Relaxed structures from a DFT study of an As vacancy near the interface of Al2O3 on As-terminated GaAs(001)

They can include metastable forms and reference structures, such as a clean host or a free molecule. Learned potentials proposed many of the starting structures, and made any amorphous part.

A periodic cell (Al56As55Ga48H4O78, charge +2, net moment 1 μB), relaxed in r2SCAN:
241
Lattice="11.3358 0 0 0 11.3358 0 -0.0883 -0.3394 31.3893" pbc="T T T"
As 9.62 3.462 0.056
As 3.621 3.507 0.286
As 1.113 6.517 0.278
As 7.542 7.315 0.311
As 0.871 0.409 0.383
H 0.052 5.464 0.552
As 10.333 10.028 0.566
As 4.861 10.161 0.742
As 6.573 0.592 0.917
Ga 8.586 5.291 1.391
Ga 11.175 2.527 1.619
Ga 5.391 2.681 1.747
Ga 2.714 5.277 1.69
Ga 0.048 8.078 1.807
Ga 5.907 8.192 1.878
Ga 2.768 11.032 1.879
Ga 8.588 10.952 2.08
As 7.085 3.983 2.993
As 4.25 6.749 3.041
As 9.853 6.689 3.115
As 1.329 3.861 3.153
As 1.457 9.495 3.241
As 4.138 1.176 3.28
As 9.952 1.173 3.292
As 7.158 9.551 3.451
Ga 5.667 5.342 4.476
Ga 11.288 5.311 4.542
Ga 8.428 2.59 4.556
Ga 2.889 8.088 4.597
Ga 0.025 10.983 4.612
Ga 5.622 11.057 4.646
Ga 2.732 2.56 4.668
Ga 8.569 8.057 4.7
As 7.071 1.139 6.011
As 9.872 3.943 6.012
As 4.251 3.967 5.984
As 1.418 6.7 5.982
As 7.048 6.697 6.027
As 4.234 9.58 6.02
As 9.965 9.558 6.038
As 1.396 1.069 6.061
Ga 5.648 2.547 7.408
Ga 11.294 2.503 7.405
Ga 2.838 5.342 7.422
Ga 8.471 5.319 7.446
Ga 0.049 8.139 7.411
Ga 5.674 8.182 7.404
Ga 2.837 11.001 7.448
Ga 8.509 11.011 7.379
As 4.264 1.11 8.839
As 9.893 1.093 8.836
As 1.406 3.908 8.819
As 9.924 6.749 8.822
As 4.265 6.772 8.835
As 7.099 9.602 8.815
As 7.065 3.918 8.873
As 1.428 9.56 8.852
Ga 2.832 2.519 10.239
Ga 11.293 5.288 10.217
Ga 2.881 8.189 10.249
Ga 8.495 8.153 10.207
Ga -0.004 11.002 10.199
Ga 5.715 11.047 10.226
Ga 8.482 2.5 10.265
Ga 5.684 5.378 10.257
As 1.415 1.057 11.616
As 1.444 6.672 11.617
As 4.314 9.626 11.641
As 7.113 1.093 11.721
As 9.877 3.932 11.697
As 4.257 3.973 11.651
As 7.145 6.761 11.704
As 9.842 9.616 11.65
Ga 0.235 8.384 12.733
Ga 11.266 2.411 12.987
Ga 5.734 2.628 13.046
Ga 5.727 8.215 13.037
Ga 2.92 11.071 13.023
Ga 2.87 5.354 13.123
Ga 8.559 5.392 13.215
Ga 8.514 11.025 13.189
As 1.415 3.762 14.34
As 4.273 1.259 14.405
As 1.467 9.601 14.374
As 4.323 6.848 14.47
As 9.941 1.092 14.57
As 7.07 3.98 14.632
As 7.021 9.624 14.596
Ga 2.867 8.244 15.847
Ga 5.615 -0.111 15.86
Ga 0.095 10.971 15.87
Ga 2.818 2.501 15.952
Ga 8.472 2.473 15.999
Ga 5.482 5.329 15.993
Ga 0.121 4.777 16.063
Ga 8.258 8.556 16.401
As 1.973 6.128 17
As 10.472 9.054 17.018
As 3.717 10.229 17.144
As 1.862 0.624 17.345
As 3.715 4.368 17.423
As 7.038 1.075 17.464
As 10.012 3.617 17.494
As 6.984 6.739 17.539
H 6.003 2.185 17.669
H 1.482 6.389 18.401
Al 8.661 5.28 18.625
Al 10.13 9.809 19.284
Al 4.278 10.283 19.523
O 9.692 6.158 19.724
Al 6.359 7.43 19.788
O 8.532 10.261 19.779
O 5.048 8.736 20.035
O 5.379 0.3 20.077
O 8.166 4.339 20.137
O 10.892 8.349 20.1
O 0.171 10.683 20.114
O 2.737 2.009 20.248
O 2.643 10.341 20.214
Al 7.35 0.063 20.314
O 2.209 7.52 20.257
Al 1.495 0.597 20.393
O 5.461 3.263 20.423
Al 1.198 9.136 20.405
O 5.108 6.278 20.502
O 8.233 1.597 20.566
Al 4.454 1.789 20.58
O 0.256 1.984 20.577
O 0.325 4.657 20.621
Al 7.227 3.065 20.818
O 2.813 4.714 20.824
Al 1.51 5.942 20.82
Al 3.909 7.575 20.75
O 7.709 7.832 20.845
Al 1.517 3.286 20.951
Al 9.861 4.774 20.951
Al 9.573 7.456 20.967
Al 4.566 4.703 21.159
Al 9.987 1.648 21.259
O 9.676 3.258 22.056
Al 7.804 9.084 22.144
O 7.281 10.803 22.092
O 9.677 6.059 22.203
O 9.553 8.878 22.239
O 1.042 9.13 22.19
O 1.758 0.641 22.267
O 4.395 1.68 22.345
O 10.176 0.353 22.416
O 1.262 6.392 22.535
O 3.703 7.723 22.483
Al 10.868 10.068 22.511
O 6.995 2.891 22.594
O 1.44 3.446 22.893
O 4.824 4.511 22.871
Al 3.379 0.38 23.018
Al 2.005 7.935 23.049
O 4.162 10.249 22.957
O 6.589 8.458 23.298
Al 8.559 3.044 23.416
Al 4.848 8.784 23.367
Al 5.431 2.598 23.451
Al 1.311 1.791 23.58
Al 7.507 0.197 23.737
Al 1.27 5.061 23.724
Al 9.492 5.922 23.937
O 8.644 1.506 24.19
O 11.163 10.328 24.268
O 6.015 0.91 24.352
O 8.458 4.479 24.383
O 2.71 1.11 24.497
O 8.711 7.381 24.496
Al 10.019 0.395 24.641
O -0.059 1.776 24.641
Al 4.558 5.026 24.614
O 2.726 5.594 24.601
O 8.618 10.372 24.573
O 11.062 5.36 24.669
O 1.998 8.479 24.709
Al 6.637 7.627 24.949
O 4.926 3.289 24.961
O 4.838 8.196 25.024
O 6.243 5.893 25.068
Al 9.062 8.855 25.409
Al 0.735 9.502 25.477
Al 7.471 4.849 25.864
Al 3.412 9.009 25.885
O 4.232 10.585 25.937
Al 5.601 0.349 25.998
Al 2.846 0.54 26.192
O 7.515 8.496 26.327
O 10.678 8.731 26.349
Al -0.033 1.973 26.437
Al 2.701 6.016 26.401
O 1.909 10.323 26.438
O 10.269 0.497 26.532
O 4.11 5.008 26.499
Al 10.792 5.11 26.51
O 8.954 5.6 26.624
Al 4.703 3.359 26.742
O 4.444 1.495 26.844
O 1.698 1.858 26.828
O 6.98 0.044 26.933
O 10.582 3.453 26.976
O 6.525 3.794 26.982
O 1.107 5.597 26.981
O 3.113 7.663 27.011
Al 7.67 8.367 28.055
Al 11.073 8.649 28.174
Al 10.303 0.287 28.311
O 3.725 3.124 28.436
Al 8.803 5.626 28.407
O 7.384 6.695 28.514
Al 1.73 2.351 28.578
Al 6.918 0.115 28.654
O 11.186 1.75 28.712
O 10.523 5.495 28.672
O 1.01 7.595 28.729
O 9.362 8.572 28.673
O 0.171 10.314 28.686
Al 4.423 1.366 28.757
Al 6.79 3.539 28.757
Al 2.934 7.68 28.806
O 8.461 3.988 28.89
Al 1.021 5.715 28.924
O 5.116 -0.271 28.98
O 6.211 1.899 29.008
O 8.772 -0.019 29.137
O 2.644 0.866 29.076
Al 10.521 3.513 29.074
O 2.887 5.868 29.094
O 1.04 3.873 29.157
O 4.82 7.756 29.318
O 7.061 9.514 29.266
O 5.639 4.823 29.419
O 2.93 9.405 29.401
Al 3.88 4.461 29.648
Al 1.738 10.722 29.567
Al 4.758 9.52 29.746
Al 6.077 6.531 29.772
Al 8.756 9.705 30.011
H 6.852 0.424 30.849

A periodic cell (Al56As55Ga48H4O78, charge +1), relaxed in r2SCAN:
241
Lattice="11.3358 0 0 0 11.3358 0 -0.0883 -0.3394 31.3893" pbc="T T T"
As 9.633 3.462 0.066
As 3.638 3.513 0.287
As 1.132 6.525 0.282
As 7.549 7.304 0.319
As 0.883 0.402 0.387
H 0.07 5.47 0.543
As 10.338 10.024 0.564
As 4.87 10.156 0.747
As 6.582 0.59 0.921
Ga 8.597 5.285 1.413
Ga 11.185 2.526 1.635
Ga 2.726 5.277 1.701
Ga 5.401 2.68 1.761
Ga 0.059 8.074 1.821
Ga 5.918 8.187 1.891
Ga 2.777 11.027 1.895
Ga 8.597 10.95 2.087
As 7.096 3.976 3.017
As 4.261 6.746 3.059
As 9.87 6.685 3.138
As 1.343 3.858 3.168
As 4.151 1.172 3.297
As 9.963 1.167 3.306
As 1.466 9.491 3.26
As 7.171 9.548 3.463
Ga 5.679 5.34 4.505
Ga 8.443 2.582 4.585
Ga 11.31 5.307 4.574
Ga 2.901 8.085 4.625
Ga 0.035 10.981 4.64
Ga 2.746 2.559 4.693
Ga 8.581 8.055 4.724
Ga 5.639 11.053 4.674
As 7.088 1.131 6.046
As 9.886 3.94 6.038
As 4.263 3.965 6.014
As 1.446 6.691 6.021
As 4.25 9.574 6.047
As 1.406 1.068 6.086
As 7.06 6.696 6.053
As 9.978 9.553 6.067
Ga 5.664 2.548 7.445
Ga 11.308 2.504 7.444
Ga 0.06 8.127 7.447
Ga 5.689 8.177 7.449
Ga 8.524 10.999 7.431
Ga 2.874 5.343 7.485
Ga 8.484 5.318 7.481
Ga 2.849 10.998 7.476
As 4.277 1.106 8.863
As 9.904 1.094 8.876
As 1.415 3.913 8.858
As 7.078 3.922 8.91
As 9.929 6.748 8.859
As 4.322 6.762 8.914
As 1.446 9.548 8.875
As 7.113 9.585 8.868
Ga 0.016 10.994 10.229
Ga 2.856 2.527 10.269
Ga 8.484 2.503 10.314
Ga 11.281 5.28 10.269
Ga 8.5 8.127 10.287
Ga 2.9 8.185 10.293
Ga 5.719 11.042 10.267
Ga 5.774 5.389 10.38
As 1.453 1.038 11.624
As 1.444 6.676 11.642
As 9.869 3.917 11.744
As 4.271 3.981 11.688
As 4.338 9.614 11.687
As 9.846 9.628 11.683
As 7.098 1.097 11.761
As 7.288 6.713 11.888
Ga 0.26 8.414 12.752
Ga -0.032 2.397 12.977
Ga 5.727 2.639 13.108
Ga 5.753 8.182 13.085
Ga 2.949 11.084 13.067
Ga 2.831 5.316 13.16
Ga 8.508 11.037 13.23
Ga 8.817 5.363 13.539
As 1.305 3.812 14.378
As 1.46 9.645 14.392
As 4.222 1.321 14.476
As 4.267 6.87 14.479
As 9.913 1.137 14.582
As 6.989 9.653 14.632
As 7.033 3.981 14.709
Ga 10.822 5.132 15.435
Ga 5.563 -0.089 15.906
Ga 2.764 8.217 15.882
Ga 0.055 11.013 15.866
Ga 2.685 2.577 16.003
Ga 5.369 5.34 16.019
Ga 8.467 2.507 16.099
Ga 8.215 8.574 16.44
As 1.614 6.196 16.784
As 10.435 9.111 17.033
As 3.664 10.221 17.147
As 10.122 3.759 17.345
As 1.803 0.625 17.383
As 3.458 4.529 17.401
As 7.037 1.034 17.525
As 6.958 6.726 17.533
H 6.025 2.152 17.783
H 1.143 6.51 18.189
Al 8.679 5.252 18.566
Al 10.115 9.785 19.316
Al 4.25 10.257 19.503
O 9.669 6.146 19.705
Al 6.366 7.414 19.773
O 8.514 10.215 19.827
O 5.039 8.719 20.028
O 5.337 0.275 20.077
O 8.182 4.303 20.094
O 10.914 8.3 20.058
O 2.724 1.983 20.244
O 2.221 7.472 20.214
O 2.596 10.307 20.182
Al 7.33 0.065 20.259
O 0.096 10.637 20.318
Al 1.477 0.566 20.383
O 5.454 3.244 20.402
Al 1.207 9.07 20.402
O 5.121 6.251 20.491
O 8.238 1.582 20.559
Al 4.441 1.772 20.567
O 0.244 1.958 20.571
O 0.321 4.634 20.593
Al 3.914 7.538 20.722
Al 7.227 3.05 20.788
O 2.815 4.683 20.814
Al 1.513 5.911 20.783
O 7.711 7.81 20.838
Al 1.512 3.264 20.92
Al 9.853 4.765 20.915
Al 9.575 7.44 20.946
Al 4.566 4.683 21.143
Al 9.974 1.649 21.263
O 9.673 3.262 22.046
Al 7.825 9.117 22.082
O 7.265 10.824 22.07
O 9.69 6.048 22.18
O 9.578 8.9 22.182
O 1.069 9.07 22.18
O 1.757 0.611 22.26
O 4.387 1.676 22.335
Al 10.921 10.105 22.393
O 10.156 0.387 22.466
O 1.279 6.358 22.505
O 3.72 7.696 22.459
O 6.99 2.893 22.57
O 1.448 3.428 22.869
O 4.824 4.497 22.858
O 4.153 10.23 22.944
Al 3.385 0.367 23.007
Al 2.026 7.891 23.04
O 6.615 8.473 23.266
Al 4.869 8.772 23.326
Al 5.429 2.597 23.432
Al 8.55 3.047 23.399
Al 1.322 1.78 23.556
Al 7.504 0.201 23.715
Al 1.279 5.039 23.696
Al 9.505 5.917 23.911
O 8.627 1.519 24.193
O 11.187 10.32 24.197
O 6.007 0.904 24.336
O 8.463 4.484 24.368
Al 10.033 0.392 24.539
O 2.718 1.106 24.484
O 8.728 7.377 24.471
O 8.625 10.376 24.538
O -0.052 1.784 24.606
Al 4.568 5.023 24.598
O 11.072 5.346 24.646
O 2.73 5.585 24.582
O 2.014 8.451 24.695
Al 6.66 7.632 24.912
O 4.944 3.288 24.951
O 4.856 8.194 24.99
O 6.254 5.897 25.05
Al 9.079 8.864 25.367
Al 0.743 9.503 25.418
Al 7.48 4.853 25.849
Al 3.425 8.998 25.855
O 4.237 10.576 25.931
Al 5.605 0.343 25.983
Al 2.847 0.53 26.176
O 7.537 8.494 26.3
O 10.693 8.738 26.311
Al -0.033 1.965 26.39
Al 2.706 6.014 26.38
O 1.909 10.315 26.4
O 10.288 0.488 26.496
O 4.115 5.005 26.481
Al 10.802 5.095 26.482
O 8.969 5.593 26.614
Al 4.713 3.357 26.731
O 4.448 1.49 26.83
O 1.694 1.845 26.814
O 6.979 0.036 26.922
O 10.597 3.442 26.958
O 6.536 3.8 26.972
O 1.112 5.593 26.965
O 3.133 7.657 26.994
Al 7.693 8.368 28.029
Al 11.095 8.655 28.133
Al 10.315 0.288 28.273
O 3.748 3.124 28.425
Al 8.818 5.621 28.398
O 7.404 6.699 28.508
Al 6.928 0.107 28.642
Al 1.712 2.334 28.563
O 9.387 8.575 28.646
Al 4.432 1.365 28.744
O 11.188 1.747 28.719
Al 6.8 3.537 28.746
O 10.533 5.483 28.677
O 1.02 7.591 28.703
O 0.184 10.317 28.667
Al 2.945 7.676 28.788
O 8.473 3.982 28.882
Al 1.03 5.71 28.907
O 5.125 -0.273 28.983
O 6.223 1.895 28.994
O 8.789 -0.015 29.112
O 2.649 0.864 29.064
Al 10.528 3.51 29.079
O 1.052 3.867 29.146
O 2.896 5.864 29.081
O 7.088 9.513 29.247
O 4.83 7.757 29.314
O 5.653 4.827 29.41
O 2.933 9.401 29.392
Al 3.893 4.459 29.639
Al 1.742 10.72 29.564
Al 4.754 9.52 29.748
Al 6.094 6.535 29.766
Al 8.785 9.709 29.984
H 6.865 0.415 30.852

A periodic cell (Al56As55Ga48H4O78, charge -2, net moment 1 μB), relaxed in r2SCAN:
241
Lattice="11.3358 0 0 0 11.3358 0 -0.0883 -0.3394 31.3893" pbc="T T T"
As 9.658 3.41 0.04
As 3.673 3.513 0.258
As 1.111 6.5 0.265
As 7.516 7.19 0.315
As 1.111 0.484 0.416
H 0.052 5.437 0.501
As 10.271 10.018 0.498
As 4.915 10.111 0.722
As 6.6 0.561 0.918
Ga 8.575 5.195 1.406
Ga 11.248 2.439 1.577
Ga 2.712 5.243 1.693
Ga 11.311 8.088 1.747
Ga 5.41 2.636 1.762
Ga 5.916 8.124 1.876
Ga 2.863 11.023 1.888
Ga 8.595 10.866 2.053
As 7.103 3.903 3.036
As 9.868 6.618 3.108
As 4.25 6.695 3.063
As 1.34 3.801 3.154
As 1.476 9.45 3.196
As 4.202 1.126 3.329
As 9.969 1.103 3.268
As 7.163 9.483 3.457
Ga 5.672 5.277 4.511
Ga 8.461 2.491 4.594
Ga 11.297 5.24 4.571
Ga 2.864 8.035 4.615
Ga 0.038 10.911 4.606
Ga 2.739 2.493 4.692
Ga 8.576 7.977 4.707
Ga 5.652 10.976 4.706
As 4.255 3.892 6.015
As 1.423 6.626 6.022
As 9.982 9.469 6.044
As 1.398 0.99 6.081
As 7.106 1.046 6.067
As 9.889 3.855 6.056
As 7.061 6.624 6.058
As 4.236 9.496 6.061
Ga 8.53 10.889 7.444
Ga 11.291 2.387 7.484
Ga 5.652 2.461 7.451
Ga 8.487 5.247 7.5
Ga 2.846 5.259 7.485
Ga 0.038 8.054 7.474
Ga 5.676 8.087 7.475
Ga 2.821 10.911 7.499
As 9.92 0.919 8.916
As 4.265 1.012 8.874
As 1.4 3.819 8.87
As 7.069 3.832 8.902
As 4.264 6.687 8.91
As 9.919 6.673 8.898
As 1.415 9.475 8.916
As 7.122 9.484 8.897
Ga 2.819 2.406 10.292
Ga 8.483 2.366 10.268
Ga -0.02 5.221 10.314
Ga 5.711 5.295 10.339
Ga 2.83 8.079 10.345
Ga 5.705 10.935 10.287
Ga 8.534 8.082 10.381
Ga 11.301 10.799 10.401
As 1.423 0.942 11.698
As 9.842 3.79 11.668
As 4.25 3.87 11.669
As 1.381 6.663 11.725
As 4.292 9.529 11.704
As 7.108 0.986 11.756
As 7.179 6.629 11.832
As 9.952 9.347 11.934
Ga -0.019 2.396 13.03
Ga 5.664 2.486 13.079
Ga 2.803 5.24 13.097
Ga 5.698 8.103 13.113
Ga 2.871 10.92 13.154
Ga 8.558 10.929 13.215
Ga 8.587 5.176 13.352
Ga -0.039 7.718 13.511
As 1.206 3.951 14.427
As 4.146 1.239 14.477
As 4.224 6.777 14.502
As 1.444 9.44 14.471
As 9.938 1.078 14.598
As 6.953 9.637 14.623
As 6.958 3.81 14.652
Ga 10.517 5.582 14.886
Ga 5.569 -0.077 15.934
Ga 0.117 10.948 15.859
Ga 2.656 2.608 15.989
Ga 5.402 5.239 15.955
Ga 2.78 8.101 16.049
Ga 8.572 2.572 16.078
Ga 8.151 8.613 16.461
As 10.161 4.164 17.034
As 1.833 5.965 17.049
As 10.343 9.176 17.107
As 3.681 10.23 17.191
As 1.809 0.624 17.407
As 7.12 1.05 17.54
As 3.698 4.345 17.475
As 6.904 6.758 17.523
H 6.115 2.161 17.843
Al 8.703 5.354 18.517
H 1.523 6.239 18.545
Al 10.085 9.827 19.373
Al 4.25 10.332 19.519
O 9.677 6.211 19.71
Al 6.37 7.466 19.752
O 8.23 4.334 20.042
O 8.477 10.207 20.004
O 5.327 0.363 20.081
O 10.929 8.354 20.107
O 5.072 8.809 20.076
Al 7.308 0.162 20.216
O 2.597 10.396 20.22
O 2.715 2.065 20.253
O 2.25 7.602 20.266
O 0.076 10.702 20.35
Al 1.47 0.641 20.353
O 5.472 3.314 20.407
Al 1.215 9.155 20.43
O 5.116 6.324 20.487
O 8.258 1.647 20.551
Al 4.435 1.857 20.551
O 0.233 2.029 20.556
O 0.317 4.691 20.596
Al 1.508 5.997 20.691
Al 3.939 7.626 20.746
Al 7.248 3.12 20.769
O 2.807 4.757 20.795
O 7.72 7.829 20.823
Al 1.508 3.337 20.922
Al 9.857 4.821 20.896
Al 9.577 7.483 20.967
Al 4.559 4.753 21.114
Al 9.978 1.712 21.271
Al 7.84 9.262 21.931
O 9.676 3.324 22.05
O 7.228 10.95 22.071
O 9.69 6.091 22.183
O 9.572 8.964 22.197
O 1.075 9.154 22.208
O 1.737 0.697 22.258
O 4.379 1.754 22.324
Al 10.917 10.171 22.403
O 10.151 0.455 22.48
O 1.288 6.424 22.461
O 3.748 7.767 22.481
O 6.998 2.97 22.557
O 4.82 4.574 22.834
O 1.44 3.494 22.871
Al 3.367 0.448 22.988
Al 2.04 7.948 23.023
O 4.137 10.312 22.954
O 6.647 8.583 23.206
Al 4.902 8.87 23.304
Al 5.432 2.667 23.413
Al 8.552 3.112 23.399
Al 1.31 1.85 23.569
Al 7.502 0.271 23.714
Al 1.278 5.119 23.664
Al 9.513 5.977 23.91
O 8.622 1.592 24.203
O 11.174 10.375 24.208
O 6.005 0.984 24.33
O 8.469 4.549 24.366
O 2.717 1.173 24.48
O 8.732 7.437 24.463
Al 10.025 0.454 24.558
O -0.06 1.839 24.626
Al 4.571 5.1 24.571
O 11.082 5.42 24.641
O 2.728 5.657 24.563
O 8.625 10.457 24.55
O 2.021 8.504 24.687
Al 6.699 7.711 24.846
O 4.939 3.365 24.926
O 6.263 5.975 25.016
O 4.892 8.286 24.967
Al 9.092 8.934 25.349
Al 0.749 9.553 25.414
Al 7.483 4.935 25.837
Al 3.441 9.059 25.832
O 4.238 10.645 25.937
Al 5.602 0.415 25.97
Al 2.844 0.597 26.177
O 7.541 8.561 26.265
O 10.701 8.789 26.308
Al -0.046 2.011 26.424
Al 2.704 6.076 26.366
O 1.909 10.381 26.381
O 10.275 0.53 26.506
O 4.122 5.078 26.457
Al 10.809 5.158 26.487
O 8.975 5.664 26.607
Al 4.714 3.429 26.709
O 4.458 1.567 26.81
O 1.697 1.928 26.786
O 6.977 0.106 26.905
O 10.582 3.505 26.948
O 6.543 3.862 26.939
O 1.119 5.649 26.961
O 3.14 7.717 26.972
Al 7.679 8.405 27.988
Al 11.087 8.71 28.148
Al 10.308 0.313 28.29
O 3.727 3.185 28.401
Al 8.822 5.684 28.396
Al 1.742 2.396 28.538
O 7.389 6.74 28.478
Al 6.928 0.164 28.625
O 9.363 8.617 28.614
Al 4.438 1.426 28.729
O 11.191 1.79 28.669
Al 6.807 3.593 28.716
O 10.538 5.54 28.665
O 1.026 7.647 28.699
O 0.199 10.366 28.678
Al 2.958 7.731 28.772
O 8.473 4.044 28.869
Al 1.034 5.765 28.932
O 5.134 -0.205 28.981
O 2.667 0.902 28.972
O 6.228 1.958 28.965
O 8.764 -0.005 29.098
Al 10.53 3.549 29.076
O 1.05 3.911 29.127
O 2.901 5.915 29.068
O 7.028 9.53 29.197
O 5.641 4.861 29.345
O 4.835 7.786 29.279
O 2.968 9.454 29.364
Al 3.893 4.506 29.636
Al 1.78 10.78 29.573
Al 6.082 6.556 29.747
Al 4.809 9.554 29.714
Al 8.712 9.708 30.003
H 6.897 0.406 30.852

A periodic cell (Al56As55Ga48H4O78, charge -2, net moment 1 μB), relaxed in r2SCAN:
241
Lattice="11.3358 0 0 0 11.3358 0 -0.0883 -0.3394 31.3893" pbc="T T T"
As 9.622 3.463 0.06
As 3.639 3.537 0.253
As 1.128 6.537 0.27
As 7.527 7.299 0.308
As 0.865 0.396 0.378
H 0.058 5.479 0.482
As 10.314 10.016 0.548
As 4.844 10.144 0.732
As 6.554 0.582 0.917
Ga 8.563 5.274 1.421
Ga 11.15 2.514 1.652
Ga 2.697 5.263 1.706
Ga 5.367 2.673 1.765
Ga 0.026 8.056 1.827
Ga 5.882 8.166 1.885
Ga 2.741 11.006 1.898
Ga 8.563 10.93 2.089
As 7.06 3.963 3.018
As 4.224 6.729 3.064
As 9.826 6.668 3.134
As 1.308 3.841 3.168
As 9.922 1.149 3.31
As 4.11 1.156 3.289
As 1.424 9.474 3.263
As 7.128 9.526 3.459
Ga 5.637 5.317 4.532
Ga 8.396 2.562 4.611
Ga 11.257 5.282 4.591
Ga 2.847 8.055 4.647
Ga 2.696 2.523 4.713
Ga 8.53 8.032 4.745
Ga 5.584 11.021 4.691
Ga 11.318 10.957 4.67
As 7.031 1.105 6.045
As 4.21 3.933 6.018
As 1.373 6.668 6.028
As 1.356 1.037 6.109
As 9.841 3.913 6.058
As 7.011 6.672 6.074
As 4.187 9.546 6.059
As 9.92 9.527 6.083
Ga 5.602 2.505 7.473
Ga 11.248 2.46 7.502
Ga 2.786 5.292 7.497
Ga 8.452 5.307 7.527
Ga -0.004 8.106 7.503
Ga 5.612 8.139 7.491
Ga 2.766 10.938 7.537
Ga 8.453 10.973 7.468
As 9.862 1.022 8.908
As 4.207 1.06 8.883
As 1.36 3.868 8.901
As 7.024 3.885 8.903
As 4.173 6.738 8.899
As 9.88 6.731 8.911
As 1.364 9.513 8.946
As 7.036 9.557 8.881
Ga 2.771 2.434 10.34
Ga 8.451 2.46 10.316
Ga 5.613 5.333 10.306
Ga 5.629 10.985 10.323
Ga -0.002 5.345 10.365
Ga 2.726 8.062 10.419
Ga 8.504 8.211 10.359
Ga 11.192 10.855 10.391
As 1.358 0.963 11.708
As 7.061 1.052 11.746
As 4.208 3.907 11.7
As 9.842 3.915 11.696
As 7.058 6.72 11.701
As 4.193 9.564 11.713
As 1.253 6.775 11.888
As 9.953 9.383 11.891
Ga 11.255 2.438 13.032
Ga 5.663 2.535 13.124
Ga 2.759 5.309 13.129
Ga 5.664 8.177 13.09
Ga 8.524 10.922 13.131
Ga 8.502 5.383 13.207
Ga 2.713 10.85 13.23
As 1.175 9.226 14.346
As 9.948 1.049 14.525
As 4.22 1.118 14.455
As 1.402 3.731 14.462
As 4.272 6.758 14.515
As 7.069 3.872 14.645
As 7.015 9.571 14.585
Ga 9.879 6.611 14.831
Ga 0.185 10.903 15.811
Ga 2.774 8.186 15.858
Ga 5.638 11.117 15.899
Ga 2.845 2.447 15.993
Ga 0.044 5.078 15.966
Ga 5.533 5.272 16.001
Ga 8.572 2.426 16.056
Ga 8.56 8.312 16.077
As 2.072 5.971 17.121
As 9.643 10.187 17.134
As 3.695 10.171 17.154
As 1.864 0.573 17.394
As 7.068 0.996 17.532
As 10.138 3.598 17.498
As 3.835 4.23 17.458
As 7.059 6.727 17.476
H 5.98 2.076 17.757
Al 8.711 5.241 18.546
H 1.516 6.049 18.561
Al 10.068 9.867 19.388
Al 4.264 10.282 19.471
O 9.756 6.139 19.659
Al 6.422 7.408 19.691
O 10.931 8.354 19.949
O 5.108 8.766 20.027
O 5.321 0.312 20.078
O 8.191 4.378 20.144
O 8.446 10.161 20.114
Al 7.29 0.157 20.194
O 2.742 2.02 20.25
O 2.274 7.549 20.224
O 2.608 10.339 20.189
Al 1.5 0.596 20.343
O 5.496 3.267 20.416
O 5.149 6.281 20.445
Al 1.225 9.105 20.377
O 0.082 10.675 20.409
O 8.27 1.629 20.545
Al 4.457 1.815 20.541
O 0.275 1.983 20.584
O 0.364 4.646 20.609
Al 1.561 5.942 20.676
Al 3.976 7.585 20.69
Al 7.261 3.095 20.791
O 2.855 4.707 20.776
O 7.767 7.771 20.774
Al 1.547 3.292 20.906
Al 9.898 4.779 20.879
Al 9.612 7.445 20.885
Al 4.603 4.719 21.099
Al 9.999 1.685 21.251
Al 7.896 9.276 21.818
O 9.711 3.292 22.047
O 9.749 6.077 22.138
O 9.626 8.926 22.138
O 7.214 10.946 22.085
O 1.086 9.082 22.157
O 1.781 0.637 22.253
O 4.412 1.712 22.322
Al 10.957 10.154 22.346
O 1.351 6.387 22.438
O 3.795 7.735 22.43
O 10.154 0.433 22.478
O 7.022 2.935 22.578
O 4.852 4.549 22.827
O 1.501 3.458 22.857
Al 3.408 0.407 22.985
Al 2.092 7.922 22.976
O 4.148 10.259 22.994
O 6.707 8.548 23.154
Al 4.965 8.826 23.249
Al 5.455 2.63 23.415
Al 8.585 3.084 23.392
Al 1.356 1.814 23.532
Al 1.328 5.083 23.628
Al 7.522 0.248 23.71
Al 9.55 5.957 23.853
O 8.647 1.572 24.213
O 11.217 10.354 24.163
O 6.029 0.959 24.35
O 8.518 4.531 24.354
O 8.769 7.402 24.443
Al 10.058 0.43 24.494
O 2.752 1.149 24.473
O 8.665 10.44 24.54
O -0.019 1.818 24.579
Al 4.607 5.076 24.558
O 11.12 5.391 24.594
O 2.76 5.622 24.555
O 2.071 8.48 24.645
Al 6.758 7.681 24.796
O 4.957 3.339 24.925
O 4.946 8.248 24.923
O 6.304 5.947 25.006
Al 9.131 8.911 25.307
Al 0.794 9.528 25.359
Al 7.524 4.912 25.822
Al 3.499 9.014 25.775
O 4.266 10.605 25.95
Al 5.627 0.381 25.978
Al 2.868 0.557 26.157
O 7.589 8.536 26.244
Al 2.724 6.048 26.344
O 10.742 8.768 26.262
Al -0.004 2.004 26.353
Al 10.839 5.12 26.408
O 1.922 10.358 26.36
O 10.316 0.54 26.485
O 4.145 5.056 26.458
O 9.025 5.636 26.604
Al 4.737 3.404 26.701
O 4.471 1.532 26.817
O 1.716 1.878 26.803
O 6.997 0.075 26.922
O 10.639 3.485 26.915
O 6.567 3.852 26.938
O 1.124 5.64 26.944
O 3.169 7.695 26.94
Al 7.729 8.412 27.971
Al 11.13 8.71 28.079
Al 10.34 0.345 28.256
O 3.765 3.169 28.4
Al 8.857 5.662 28.386
Al 1.73 2.373 28.548
O 7.439 6.746 28.475
Al 6.95 0.144 28.638
O 9.423 8.619 28.595
O 0.205 10.366 28.64
Al 4.451 1.411 28.729
O 11.208 1.801 28.726
Al 6.819 3.586 28.715
O 10.556 5.511 28.736
O 1.046 7.639 28.661
Al 2.968 7.722 28.734
O 8.489 4.027 28.862
Al 1.047 5.757 28.897
O 5.147 -0.227 28.987
O 6.241 1.945 28.973
O 8.816 0.031 29.096
O 2.667 0.903 29.053
Al 10.56 3.56 29.12
O 1.087 3.912 29.135
O 2.915 5.915 29.053
O 7.126 9.547 29.203
O 4.852 7.806 29.263
O 5.665 4.875 29.366
O 2.945 9.442 29.354
Al 3.907 4.503 29.618
Al 1.753 10.761 29.555
Al 6.115 6.582 29.724
Al 4.754 9.559 29.732
Al 8.816 9.744 29.942
H 6.853 0.402 30.848
